Computed values

Within DD-r²SCAN, a fluorine interstitial complexed with substitutional magnesium on the silicon site in 4H-SiC (Si_h site, net magnetic moment 0 μB at q = -1 and 1 μB at q = -2, not the lowest-energy form but a metastable one at q = -1) (remark: a lower electronic state was found; one charge is never the lowest (negative U); one vibration describes it poorly; from an extrapolated curve; such values missed their lab check) is found to have a Huang-Rhys parameter for charge state -2, from the relaxed geometry of charge state -1 of 110.

A gallium monovacancy complexed with substitutional hafnium on the gallium site in beta-Ga2O3 (on Ga bonded to 4 O at 1.84 Å on average and Ga bonded to 4 O at 1.84 Å on average, magnetization 2 μB per cell at charge +2 and 1 μB per cell at charge +1) was studied in DFT-r2SCAN (remark: the spin is unsure; one charge is never the lowest (negative U); the pair isn't bound at some charges; one vibration describes it poorly; from an extrapolated curve; such values missed their lab check), where its Huang-Rhys parameter for charge state +2, from the relaxed geometry of charge state +1 equals 45.